DFT results

We ran optB88-vdW on a film, in (001) orientation, of Ta3GeSi5 (approximately 13 Å in thickness, {0001}-oriented with respect to the parent hexagonal axes) and found that its work function is 4.4 eV. When the (0001) surface of Ti2TaMo2 (R-3m) (9.2 Å film) is calculated with DFT (PBEsol), the work function is 3.7 eV.